First-principles data

r2SCAN meta-GGA run on Cu-for-Co substitution at the CSL interface of B20 CoSi(001) and TiN(111) (Ti-terminated), Γ = 1/1.15 atoms/nm², 6:15 interface supercell, twisted by 0°, TiN lattice strained 1.5% and -2.4% (remark: not checked against measurements; an idealized interface, with no sites tried inside the TiN; the host has moments that may be an artifact; the interface was relaxed in a higher electronic state; the conductor would break within itself first) finished: free-surface segregation energy from a substitutional site in bulk CoSi (negative if bound) (solute on the TiN fracture surface) = 0.48 eV
rev-vdW-DF2 run on the reaction Zr(CH3)* → Zr(CH2)* + H* on Si-terminated ZrSi2(021) (axes c < a < b) (remark: this method puts whole depositions too far uphill) finished: reaction energy (each species adsorbed separately) = -0.13 eV